Calculations on a sheet of InTe (P-6m2) (1 layer) with optB86b-vdW yield an electron affinity χ of 4.01 eV.